Compound	Symmetry	System	Method	Remark	Result
amorphous InGaZnO_x (In/Ga/Zn molar ratio 4/1/1)	-	O atom (neighbours Ga at 1.86 Å (which has 3 O), In at 2.01 Å (4 O), In at 2.15 Å (5 O); 2.48 Å from the defect) at an O vacancy holding one H (charge +1; as H on metal; the missing O was bonded to 2 In, 1 Ga and 1 Zn; nearest metals Ga at 1.9 Å, In at 2.3 Å, Zn at 2.5 Å, In at 2.7 Å and In at 3.9 Å)	HSE06 ΔSCF on r2SCAN geometries	not checked against measurements; a learned potential made the glass; without the cell's charged background, about 0.2 eV higher per unit of positive charge	O 1s BE shift vs. mean O BE of the defect-free film 0.55 eV
aluminum nitride	-	Os_Al defect, charge +2, spin 1/2, about Cs symmetry, nucleus: Os with 4 N at 1.87 to 2.01 Å, part of the defect and with the most spin	r2SCAN on HSE06 geometries	-	spin-up minus spin-down electron count in the atom's Voronoi cell 0.618 electrons
the reaction HCOOH* → CHOH* + O* on Ru(0001) precovered with 1.3 chd per nm²	-	1.59 nm² cell, chd: 1,3-cyclohexadiene	RPBE//rev-vdW-DF2	the search may have missed a lower arrangement of the layer	forward barrier E_a,fwd, referenced to the adsorbed reactant 0.89 eV
amorphous InGaZnO_x (In/Ga/Zn molar ratio 2/3/1)	-	Ga atom (bonded to 4 O; 3.71 Å from the defect) at an O vacancy (charge 0; the missing O was bonded to 2 In and 1 Ga; nearest metals Ga at 1.5 Å, In at 2.4 Å, In at 2.5 Å, Zn at 2.9 Å and Ga at 2.9 Å)	r²SCAN	such values missed their lab check; a learned potential made the glass	gallium-71 quadrupolar coupling C_Q 20.1 MHz; η (EFG) 0.28
elementary step MoBr4(ads) + Si(ads) → MoBr3(ads) + SiBr(ads) on Si-terminated Mo3Si(110) at a precoverage of 8.9 Si nm⁻²	-	lateral cell area: 1.35 nm²	harmonic transition-state theory on rev-vdW-DF2	this method missed its lab check on clean surfaces' barriers; an adsorbed state may be short-lived; only an estimate, as no saddle converged; may be too fast, as any rise to the separated fragments isn't counted	log10 of the forward rate coefficient in s⁻¹ per surface site at 200 °C, for unit coverages of the reactants 4.6; log10 of the forward rate coefficient in s⁻¹ per surface site at 300 °C, for unit coverages of the reactants 6.1; log10 of the forward rate coefficient in s⁻¹ per surface site at 400 °C, for unit coverages of the reactants 7.1
wurtzite GaN	P63mc	As on N's site next to a vacancy of N, net spin 0 μB at charge +3 and 1 μB at charge +2, in a metastable form at charge +2	HISS + one-dimensional multiphonon theory with HSE06 coupling	one charge is never the lowest (negative U); the repulsion is overstated; such values missed their lab check badly, and real capture can be far faster	hole capture cross-section σ_p at room temperature via direct multiphonon emission, defect charge q = +2 before capture 2.7e-19 cm²
monoclinic ZrO2	P21/c	F on O's site next to Sr on Zr's site, charge 0, spin 1/2, on the O site with 3 Zr at a mean 2.09 Å, about C1 symmetry, nucleus: Zr with 7 O at 2.05 to 2.25 Å, 3.12 Å from the atom with the most spin	DD-PBE0 on HSE06 geometries	this charge is never the stable one	C_Q(⁹¹Zr) -22.6 MHz; spin-up minus spin-down electron count in the atom's Voronoi cell -0.004 electrons
barium titanate	P4mm, no. 99	tetragonal perovskite cell, (010) plane sheared in [101], only that shear stress nonzero	r²SCAN	in r2SCAN the structure is unstable, or nearly so, even before it's strained; the structure may change to another form before the highest stress; on a k-mesh that may miss the band edges	calculated band gap at 15.8% shear strain 2.69 eV; calculated band gap at 17.5% shear strain 2.69 eV; calculated band gap at 19.2% shear strain 2.71 eV; calculated band gap at 21% shear strain 2.72 eV; calculated band gap at 24.5% shear strain 2.76 eV; calculated band gap at 28% shear strain 2.78 eV
the gas-phase dissociative ionization e⁻ + Pt(CO)2(PMe3) → Pt(CO)2 + PMe3⁺ + 2 e⁻	-	-	r2SCAN-D4//ωB97X-D3(BJ)	not checked against measurements	thermochemical threshold E_th(0 K) 9.10 eV
a shorted capacitor of tetragonal (P42/nmc) HfO2 (100) between O-ended RuO2(100) electrodes	-	8 cation planes thick, clamped to the polar phase's lattice, pseudocubic indices, fourfold axis in the plane along the polar phase's long axis, rutile RuO2 strained to fit the film, abrupt single-domain model, planes counted from an interface, mean of both sides	r2SCAN+rVV10	not checked against measurements; the film's middle turned polar; an electrode reconstructed	average cation charge from Bader analysis in cation layer 1 2.63 e; average cation charge from Bader analysis in cation layer 2 2.65 e; average cation charge from Bader analysis in cation layer 3 2.65 e; average cation charge from Bader analysis in cation layer 4 2.65 e
gas-phase protolysis Rh(C2H4)2(acac) + N2H4 → Rh(NH2NH)(C2H4)2 + Hacac	-	Hacac: acetylacetone (enol), acac: acetylacetonate	ωB97M-V//ωB97X-D3(BJ)	this method missed its lab check on transition metals' reaction enthalpies	ΔH of reaction at 298 K 96.0 kJ/mol; reaction free energy ΔG at 100 °C and 1 bar 84.8 kJ/mol; reaction free energy ΔG at 200 °C and 1 bar 81.3 kJ/mol; reaction free energy ΔG at 300 °C and 1 bar 77.9 kJ/mol; reaction free energy ΔG at 400 °C and 1 bar 74.3 kJ/mol
In-site-doped InAs (F-43m) with 5.6×10²⁰ Ga atoms per cm³ (3.12% of that sublattice)	-	neutral dopants in a periodic supercell, lattice constants fixed at the undoped r2SCAN+rVV10 values, without SOC	r²SCAN	the same calculation in HSE06 missed its lab check	calculated doped-minus-undoped band gap difference using the host-like band edges -0.026 eV
pristine TiN(100)	-	C atom (in C6H18N3Zr; bonded to 3 H and N; one of 6 alike) of the adsorbed product of the step Zr(NMe2)4 → Zr(NMe2)3* + NMe2*, adsorbed at a surface density of 0.86 × 10¹⁴ per cm²	RPBE ΔSCF on r2SCAN+rVV10 geometries	its lab check passed, but had no case like this; the program warned about the relaxation's electronic state; the product may have lower forms; the hole is probably overscreened in this small cell	C 1s binding energy (referenced to the Fermi level, calibrated to one measured line) 286.48 eV
amorphous In-Ga oxide (In:Ga = 1:5)	-	O atom (neighbours Ga at 1.82 Å (which has 4 O), Ga at 1.86 Å (4 O), In at 2.23 Å (6 O)), defect-free, quenched sample 3, 1 eV broadening, energy scale calibrated to ZnO's measured peak	LAK with a full core hole on r2SCAN geometries	such values missed their lab check; a learned potential made the glass	leading-edge position of the O K-edge XAS at σ_abs = 0.25 Mb 532.70 eV; normalized first moment of the O K-edge XAS spectrum over 528–548 eV 538.53 eV; energy position of peak 1 of 2 in the O K-edge X-ray absorption near-edge structure 534.7 eV; energy of the 2nd of 2 maxima in the oxygen K-edge X-ray absorption spectrum 537.8 eV
reaction Ir(MeCp)(cod)* → Ir(cod)* + (MeCp)* on Ir(211)	-	cod: 1,5-cyclooctadiene	r2SCAN+rVV10//rev-vdW-DF2	the same calculation in rev-vdW-DF2 missed its lab check; an adsorbate's ring lies on the surface, and has nearly left its metal	forward barrier E_a,fwd, referenced to the adsorbed reactant 0.26 eV
zinc-blende InP	F-43m	Hg on In's site, in its lowest form at each charge	HSE	-	triply degenerate eigenvalue of the elastic dipole tensor (q = -1, E_F = E_v, > 0 for dilatation of the crystal) -0.3 eV
anatase titanium dioxide	-	Ca_Ti defect	DD-RSH-CAM	-	(+/0) CTL above the VBM 1.51 eV; donor ionization energy (+/0) 3.15 eV
hydroxylated wurtzite ZnO(10-10), with 3.0 terminal OH, 3.0 bridging OH and 3.0 H2O per nm²	-	etch step *Zn + *OH + HF(g) + H2O(g) → *Zn-F + H2O(g) + H2O(g) (HF turning OH into H2O, with H2O as the proton's relay), 1.34 nm² slab model	r2SCAN+rVV10	-	lower bound on the imaginary frequency of the transition state 277 cm-1
wurtzite Al0.67Sc0.33N with Ca on 8.33% of the cation sites and Ti on 8.33% of the cation sites	-	stress-free, one quasi-random Al24Sc16Ti4Ca4N48 cell	r2SCAN+rVV10	-	effective coordination number of aluminum 3.9; average bond length l_av of Al 1.910 angstrom; effective coordination number of scandium 4.0; average bond length l_av of Sc 2.089 angstrom; effective coordination number of titanium 3.9; average bond length l_av of Ti 1.941 angstrom
clean (110) surface of tungsten	-	C atom (in C12H30MoN4; bonded to 3 H and C; one of 6 alike) of reacted Mo(NtBu)2(NMe2)2 (split into C10H24MoN3 (on W) and C2H6N (on W)), adsorbed at a surface density of 0.67 × 10¹⁴ per cm²	r2SCAN ΔSCF on r2SCAN+rVV10 geometries	not checked against measurements; other products may be lower	core-level C 1s binding-energy shift (relative to C bonded to 3 H and C in gaseous Mo(NtBu)2(NMe2)2, after adding the adsorbate-free surface's work function) -0.64 eV; initial-state part of the C 1s shift (relative to C bonded to 3 H and C in gaseous Mo(NtBu)2(NMe2)2, after adding the adsorbate-free surface's work function) 1.56 eV; final-state (screening) part of the C 1s shift (relative to C bonded to 3 H and C in gaseous Mo(NtBu)2(NMe2)2, after adding the adsorbate-free surface's work function) -2.20 eV
reaction Al(CH3CH(CH2)CH3)2(iPr-amd)* → Al(CH3CH(CH2)CH3)(iPr-amd)* + CH3CH(CH2)CH3* on Al/Cu-terminated η2-CuAl(001) (axes b < c < a)	-	iPr-amd: N,N'-diisopropylacetamidinate	optB88-vdW//rev-vdW-DF2	this method puts whole depositions too far uphill	energy change of the surface reaction, each species adsorbed on its own -1.06 eV
amorphous In-Ga oxide (In:Ga = 1:2)	-	O atom (bonded to 1 In and 2 Ga; 2.94 Å from the defect) at an O vacancy holding one H (charge +1; as H on metal; the missing O was bonded to 1 In and 2 Ga; nearest metals Ga at 1.9 Å, In at 2.3 Å, Ga at 2.5 Å, Ga at 2.8 Å and Ga at 3.5 Å)	LAK on r2SCAN geometries	such values missed their lab check; a learned potential made the glass	oxygen-17 quadrupolar coupling C_Q 4.82 MHz
SiO2 on Si(001)	-	Si atom (bonded to 3 O at 1.63 to 1.65 Å and 1 B at 2.02 Å; bonded to the added B; 0.3 Å into the Si from the interface) at a Si dangling bond (backed by three Si, a model of the Pb1 centre) with B in place of the Si (charge -1; spin moment 1 μB; 1.0 Å into the Si from the interface) in a stack	r2SCAN ΔSCF on HSE06 geometries	atoms' shifts narrowly missed their lab check; one small model of the interface; the mean of any spin-split line; the frozen core made Si's shifts 12% too large in test molecules	E_B(Si 2p, with defect) − E_B(Si 2p, same atom without defect) -0.91 eV
atomic C adsorbed on Ru/Si-terminated CsCl-type RuSi(110) precovered with 12.3 Si per nm²	-	lateral cell area: 0.97 nm²	RPBE//rev-vdW-DF2	the same calculation in rev-vdW-DF2 missed its lab check on clean surfaces	formation energy relative to CH4(g) and H2(g) 2.35 eV; ΔE_ads relative to the clean surface (positive = weaker adsorption) -0.39 eV
amorphous gallium zinc oxide with an atomic Ga:Zn ratio of 1:2	-	Zn atom (bonded to 4 O; 3.01 Å from the defect) at an O vacancy holding one H (charge -1; as H on metal; the missing O was bonded to 1 Ga and 3 Zn; nearest metals Zn at 1.7 Å, Ga at 1.9 Å, Zn at 1.9 Å, Zn at 2.0 Å and Zn at 3.5 Å)	LAK on r2SCAN geometries	such values missed their lab check; a learned potential made the glass; it may ionize in a larger cell; metals trap two of the electrons, and in HSE06 such forms are almost never as stable as charge +1	⁶⁷Zn quadrupole coupling constant (C_Q) 14.5 MHz
Pnma NiSi(010) ∥ TaN(0001) (WC-type, Ta-terminated) coincidence interface with P on an Si site	-	site of lowest segregation energy, one solute atom per 1.42 nm², near-coincidence match of 5:19 surface cells, in-plane rotation 7.4°, misfit accommodated by straining TaN 3.5% and -3%	r²SCAN	an idealized interface, with no sites tried inside the TaN	nearest Ni neighbour distance from the P solute 2.17 angstrom; nearest Ta neighbour distance from the P solute 2.51 angstrom; nearest Si neighbour distance from the P solute 2.82 angstrom; Bader charge of solute P -0.79 e; V_Voronoi of the P solute 12.5 Å3
amorphous Ga-Zn oxide (Ga:Zn = 2:1)	-	O atom (neighbours Ga at 1.89 Å (which has 4 O), Ga at 1.92 Å (4 O), Ga at 1.94 Å (4 O); 2.19 Å from the defect) at an O vacancy (charge +2; the missing O was bonded to 3 Ga; nearest metals Ga at 1.7 Å, Ga at 1.9 Å, Ga at 2.5 Å, Ga at 3.3 Å and Zn at 3.3 Å)	LAK ΔSCF on r2SCAN geometries	not checked against measurements; a learned potential made the glass; includes a lasting rearrangement of the glass; without the cell's charged background, about 0.2 eV higher per unit of positive charge	O 1s BE shift vs. mean O BE of the defect-free film 0.72 eV
Mg3CdTe4 (magnesium cadmium telluride)	P-43m, no. 215	Bi_Te defect, ordered alloy	DD-RSH-CAM	-	d_NN(Bi–Te) at q = +3 2.94 angstrom; Δr(Bi) from the lattice site, q = +3 1.52 angstrom; d_NN(Bi–Mg) at q = +2 2.95 angstrom; Δr(Bi) from the lattice site, q = +2 1.02 angstrom; d_NN(Bi–Mg) at q = +1 2.92 angstrom; Δr(Bi) from the lattice site, q = +1 0.18 angstrom
CoCp(CO)2 adsorbed on hydroxylated β-Ga2O3(010), with 5.8 terminal OH and 5.8 bridging OH per nm²	-	undissociated, 0.73 molecules/nm²	HSE06-D3//r2SCAN+rVV10	not checked against measurements	binding energy to the surface (negative if bound) -0.78 eV
acetic acid adsorbed on bare Ge(111), with adatoms and rest atoms (2×2)	-	coverage 0.60 per nm², intact	r2SCAN+rVV10	at best metastable, as a reacted form is lower in r2SCAN+rVV10	net charge of the adsorbed species by Bader partitioning -0.05 e; VL shift upon adsorption -0.20 eV
Ga on Sn's site in free-standing monolayer SnSe (puckered)	-	-	rev-vdW-DF2	-	stable charge state at midgap Fermi level -1 e
a single Fe adatom at a close-packed step of Ag(100)	-	-	transition-state theory on r2SCAN+rVV10	this method missed its lab check on barriers; the adatom is metastable, as it's lower once it enters or rearranges the surface	ledge-diffusion hop rate per path along the step bottom at 25 °C 1.5e+06 s⁻¹; ledge-diffusion hop rate per path along the step bottom at 100 °C 2.8e+07 s⁻¹; ledge-diffusion hop rate per path along the step bottom at 250 °C 7.9e+08 s⁻¹; ledge-diffusion hop rate per path along the step bottom at 400 °C 5e+09 s⁻¹